formula	symmetry	theory	remark	NbCo2Al–TaCo2Al mixing energy (Fm-3m endmembers as reference) [meV per atom]
Al2Co4NbTa	P4/mmm	LAK	doubtful: it includes the strain energy of another functional's geometry	-0.169